- AuAl2(111) contact to 1L-GeSe: r2SCAN+rVV10 with HSE06 band edges (remark: the sheet didn't stay whole; this method failed a lab check: a barrier's change between two contacts, against spectra) Φ_Bn 0.923 eV, Φ_Bp 0.947 eV
- Pt_Ti substitutional defect at the Si(110)/C49-TiSi2(021) interface, 1.19×10¹⁴/cm²: DFT-HSE06 (remark: another sort of site lies lower; a nearly equal site gives another shift; an idealized interface; the same calculation in r2SCAN failed its lab check) Schottky barrier height for electrons, φ_Bn 0.51 eV, Φ_Bp 0.64 eV
- MgIn2S4(100) (Fd-3m) contacted by FePt(001) (P4/mmm): r2SCAN+rVV10 with HSE06 band edges (remark: this method failed a lab check: a barrier's change between two metals on one substrate) Φ_Bn 0.39 eV, Φ_Bp 2.34 eV
- Ti2Pd contact to InP(100): r2SCAN with HSE06 band edges (remark: this method failed its lab check) Φ_Bn 0.41 eV, Φ_Bp 0.92 eV